Simulation summary

orthorhombic Au2ScGe [Cmcm, orthorhombic] by r2SCAN -> mean interband ε2 from 800 to 2500 nm 22
monoclinic AgPd2Mg8 [C2/m, monoclinic] by r2SCAN -> absorption of a small sphere in water (400 to 700 nm) 15 μm²/μm³, absorption of a small sphere in water (700 to 1350 nm) 4.4 μm²/μm³
orthorhombic IrLaGe2 [Immm, orthorhombic] by r2SCAN -> electrons per atom (filled shells, La 5d) 2.2, band centre from the Fermi level (filled shells, La 5d) -2.79 eV, electrons per atom (filled shells, La 4f) 0.2, band centre from the Fermi level (filled shells, La 4f) -1.87 eV, electrons per atom (filled shells, Ir 5d) 8.0, band centre from the Fermi level (filled shells, Ir 5d) -2.79 eV
monoclinic GaCs6Sb3 [P2_1/m, monoclinic] by r²SCAN+rVV10 -> nearest neighbours (Ga–Sb) 2.61 Å, nearest neighbours (Cs–Cs) 3.77 Å, nearest neighbours (Cs–Sb) 3.78 Å
tetragonal K2OsO6H4 [I4/mmm, tetragonal] by r2SCAN -> cohesive energy with spin-orbit coupling 3.85 eV/atom
monoclinic C14H11KO4 [C2/c, monoclinic] by r²SCAN+rVV10 -> elastic constant (C44) 2.8 GPa, elastic constant (C55) 10.4 GPa, elastic constant (C66) 2.5 GPa, elastic constant (C15) 8.4 GPa, elastic constant (C25) 1.3 GPa, elastic constant (C35) 2.5 GPa
trigonal WTiZnO6 [P-31c, trigonal] by r2SCAN -> electrons per atom (filled shells, O 2p) 4.9, band centre from the valence band top (filled shells, O 2p) -2.50 eV
monoclinic Zn3PdCa3 [C2/m, monoclinic] by r2SCAN -> width of hyperbolic range 0.00 eV, mean interband ε2 from 800 to 2500 nm 36
orthorhombic ZrGaSr2S5 [Cmc2_1, orthorhombic] by r2SCAN -> field gradient Vzz (Ga) -6.11 ×10²¹ V/m², field gradient's asymmetry (Ga) 0.93, quadrupole coupling size (Ga) 25.3 MHz, highest NQR line (Ga) 14.3 MHz, field gradient Vzz (Zr) 3.93 ×10²¹ V/m², field gradient's asymmetry (Zr) 0.71
Ba3MnU2S9 [P-3m1] by r²SCAN+rVV10 -> mean Bader basin volume (Ba) 28.4 Å³, mean Bader basin volume (Mn) 10.2 Å³, mean Bader basin volume (U) 17.5 Å³, mean Bader basin volume (S) 28.8 Å³
orthorhombic In6AgY [Cmmm, orthorhombic] by r2SCAN -> formation energy -0.20 eV per atom
tetragonal Zn3NiTi4 [P4/mmm, tetragonal] by r2SCAN -> bulk modulus 125 GPa
tetragonal GaAu2BaSi [P4/nmm, tetragonal] by r2SCAN -> electrons per atom (filled shells, Ga 4p) 2.4, band centre from the Fermi level (filled shells, Ga 4p) -2.93 eV, electrons per atom (filled shells, Si 3p) 3.3, band centre from the Fermi level (filled shells, Si 3p) -3.07 eV
tetragonal InCuAg2Se4 [I-42m, tetragonal] by r2SCAN -> absorption of a small sphere in water (400 to 700 nm) 15 μm²/μm³, absorption of a small sphere in water (700 to 1350 nm) 10 μm²/μm³
orthorhombic IrRh2V [Ama2, orthorhombic] by r2SCAN -> interband ε2 (3 eV) 30, interband ε2 (5 eV) 8.4
tetragonal Zn8Hf [I4/mmm, tetragonal] by r2SCAN (remark: elastically unstable) -> elastic constant (C11) 111 GPa, elastic constant (C12) 117 GPa, elastic constant (C13) 76.2 GPa, elastic constant (C33) 153 GPa, elastic constant (C44) 53.9 GPa, elastic constant (C66) 40.4 GPa
trigonal ScSrTlBr6 [P-31c, trigonal] by r²SCAN+rVV10 -> hole mass (in the ab plane) 0.71 m_e, hole mass (along c) 0.81 m_e
tetragonal Zn3NiHf4 [P4/mmm, tetragonal] by r2SCAN -> electrons per atom (filled shells, Hf 5d) 3.5, band centre from the Fermi level (filled shells, Hf 5d) -2.13 eV, electrons per atom (filled shells, Ni 3d) 8.8, band centre from the Fermi level (filled shells, Ni 3d) -2.35 eV, electrons per atom (filled shells, Zn 3d) 9.9, band centre from the Fermi level (filled shells, Zn 3d) -7.46 eV
triclinic Bi2Te7Cl8 [P-1, triclinic] by r²SCAN+rVV10 -> elastic constant (C24) 4.1 GPa, elastic constant (C25) 0.6 GPa, elastic constant (C26) -2.1 GPa, elastic constant (C34) 0.5 GPa, elastic constant (C35) -2.9 GPa, elastic constant (C36) 2.4 GPa
Sr5B4TeO14 [P4/mnc] by r2SCAN -> r2SCAN gap without the coupling 3.54 eV
MgZr3Ir4 [R-3m] by r2SCAN -> absorption of a small sphere in water (400 to 700 nm) 13 μm²/μm³, absorption of a small sphere in water (700 to 1350 nm) 7.1 μm²/μm³
Ca3Ag2In7 [R-3m] by r2SCAN -> mean Bader basin volume (Ca) 16.7 Å³, mean Bader basin volume (Ag) 24.2 Å³, mean Bader basin volume (In) 29.2 Å³
rhombohedral Co7Gd2 by r2SCAN -> magnetic moment 0.48 μB per atom; vs experiment: Co7Gd2 (phase not stated): saturation moment per atom 0.267 μB (4.2 K, crystalline compound)
Cd2MnI6 [P-31m] by r²SCAN + spin-orbit coupling -> magnetic anisotropy constant 0.023 MJ/m³, magnetic anisotropy energy 0.046 meV per magnetic atom
tetragonal ordered Zr0.5Ti2.5Ru2 [P4/mmm, tetragonal] by r2SCAN -> field gradient Vzz (Zr) -1.85 ×10²¹ V/m², field gradient's asymmetry (Zr) 0.00, quadrupole coupling size (Zr) 7.87 MHz, highest NQR line (Zr) 2.36 MHz
tetragonal Sn2Ru2CaB [P4/mmm, tetragonal] by r2SCAN -> mean interband ε2 from 800 to 2500 nm 18
tetragonal ordered AgI0.25Br0.75 [I-42m, tetragonal] by r²SCAN+rVV10 -> electrons per atom (filled shells, Ag 4d) 9.9, band centre from the valence band top (filled shells, Ag 4d) -2.63 eV, electrons per atom (filled shells, I 5p) 5.4, band centre from the valence band top (filled shells, I 5p) -2.48 eV, electrons per atom (filled shells, Br 4p) 5.6, band centre from the valence band top (filled shells, Br 4p) -3.08 eV
Cs2CaZn3F12 [R-3m] by r2SCAN -> plasma frequency 1.23 eV, rms Fermi velocity 1.84 ×10⁵ m/s, resistivity times mean free path 64.9 ×10⁻¹⁶ Ω m², lowest plasma frequency 0.43 eV, highest plasma frequency 1.48 eV, resistivity times mean free path along best axis 45.7 ×10⁻¹⁶ Ω m²
AuCl5 [Cmcm] by r²SCAN+rVV10 -> electron density of states mass 1.6 m_e, effective density of conduction states at 300 K 4.9e+19 per cm³, distance to the next conduction band 0.29 eV, hole mass 2.1 m_e, hole density of states mass 3.4 m_e, effective density of valence states at 300 K 1.6e+20 per cm³
monoclinic AuBaO2 [C2/m, monoclinic] by r2SCAN -> energy above hull 54 meV/atom, cohesive energy 4.42 eV/atom, density 8.42 g/cm³, formation energy with spin-orbit coupling -1.641 eV/atom
C12H11AgF3N3O3S2 [P-1] by r²SCAN+rVV10 -> mean Bader charge (F) -0.68 e
monoclinic ordered Sc3PTe1.5Se0.5 [C2/m, monoclinic] by r2SCAN -> interband ε2 (0.5 eV) 54, interband ε2 (0.75 eV) 14, interband ε2 (1 eV) 6.6, interband ε2 (1.25 eV) 5.9, interband ε2 (1.5 eV) 9.1, interband ε2 (2 eV) 7.7